Computed values

Mo<sub>Sc</sub> in rhombohedral ScCuO<sub>2</sub> (1 in 7) was studied in mBJ (remark: doubtful), where its total spin magnetic moment of the cell equals 3 μB and its highest spin magnetic moment among all atomic sites equals 2.555 μB. Within EV93, As<sub>Se</sub> (site 2 of 3) in Cd<sub>5</sub>ZnSe<sub>5</sub>Te (space group P3) (1 in 15) is found to have a total spin magnetic moment of the cell of 0.953 μB and a highest spin magnetic moment among all atomic sites of 0.197 μB.